DFT results

crystal & space group & case & functional & remark & result \\
\hline
CdSnAsSb & R3m & - & HSE06 hybrid DFT & - & average volume per atom 31.7 Å³/atom \\
Ge5C & P21 & - & DFT (PBEsol) & - & lowest zone-center optical phonon frequency (negative if imaginary) 39.78 1/cm \\
Cd4Be2STe5 & P3m1 & - & r2SCAN meta-GGA & without LO-TO splitting & highest Γ-point phonon frequency 516 1/cm \\
Ti$_{3}$RhPt$_{2}$ & P4/mmm & - & DFT-LDA & - & average DOS within approximately ±0.2 eV of the Fermi level 1.085 states/eV per atom \\
TiSe$_{2}$ & Pbcn & -0.8% biaxial strain in the (001) plane & DFT (PBEsol) & doubtful & average DOS within approximately ±0.4 eV of the Fermi level 0.404 states/eV per atom \\
NaHgSbSe$_{4}$ & I-4 & - & GAM & doubtful: it includes the strain energy of another functional's geometry & E$_{f}$ -0.26 eV/atom \\
AlB3AsSb3 & Pmm2 & - & r²SCAN+D4 & - & calculated minimum direct energy gap 0.728 eV \\
LaHfAs & P4/nmm & - & r2SCAN meta-GGA & - & mass density 8.877 g/cm³; mean nearest-neighbor separation 2.959 Å; a 4.204 Å; unit-cell parameter c 8.303 Å; ⟨d⟩ from the Hf site to its 8 NNs 2.923 Å \\
Ti$_{2}$TaAl$_{3}$ & Cmmm & - & optB88-vdW & without LO-TO splitting & highest Γ-point phonon frequency 303 1/cm \\
CsNbO$_{3}$ & R3m & - & r²SCAN0 & - & calculated minimum direct energy gap 6.174 eV \\
Sn$_{3}$TeSe$_{5}$ & R3 & +1.5% biaxial strain in the (0001) plane & optPBE-vdW & - & strain energy per atom 3.501 meV atom⁻¹; mean biaxial stress (tension positive) 1.275 GPa \\
Rb$_{2}$Li$_{2}$OBr$_{2}$ & I4/mmm & - & DFT (PBEsol) & - & average volume per atom 23.5 Å³/atom \\
In$_{4}$GaP$_{3}$As$_{2}$ & R3m & +3% uniaxial strain along [11-20] & MACE-MPA-0 (machine-learned potential) & - & average volume per atom 27.0 Å³/atom \\
Li$_{3}$AgBr$_{4}$ & I-42m & - & PBEsol+D3(BJ) & doubtful & hole eff. mass (directional harmonic avg.) 1.373 m₀ \\
Ba$_{2}$BeN$_{2}$ & I4/mmm & -0.75% uniaxial strain along [100] & r2SCAN meta-GGA & - & calculated minimum direct energy gap 1.128 eV \\
MgPb3O4 & P-43m & - & PBEsol+D3 & - & electron effective mass 0.79 m₀ \\